Calculated properties

Bi1 Cu1 O2 (space group #71)
functional: LDA
remark: doubtful: it includes the strain energy of another functional's geometry
E − E(Pma2): -171.8 meV atom⁻¹